DFT results

PtAuZn [P2/m]
functional: r²SCAN
EFG tensor eigenvalue Vzz for Zn: -1.37 ×10²¹ V/m²
EFG asymmetry parameter η at the Zn site: 0.35
Zn quadrupolar coupling magnitude: 4.05 MHz
highest-frequency Zn NQR line: 1.19 MHz

YRu2Ge2 [I4/mmm]
functional: r²SCAN
EFG tensor eigenvalue Vzz for Ge: 6.98 ×10²¹ V/m²
EFG asymmetry parameter η at the Ge site: 0.00
Ge quadrupolar coupling magnitude: 33.1 MHz
highest-frequency Ge NQR line: 5.51 MHz